First-principles data

According to DFT (r2SCAN), NaMnW₂O₈ (space group P1̄) has a shear modulus G of 49 GPa and a Young's modulus of 125 GPa.
At the r2SCAN+rVV10 level, ZrSn2N4 (space group Imma) shows a shear modulus G of 98 GPa and a Young's modulus of 252 GPa.
At the DFT (r2SCAN) level, Na₂O (space group Fm3̄m) shows a shear modulus G of 35 GPa and a Young's modulus of 86 GPa.
At the DFT (r2SCAN) level, NiZn₂ (space group P6̄2m) shows a shear modulus G of 43 GPa and a Young's modulus of 118 GPa.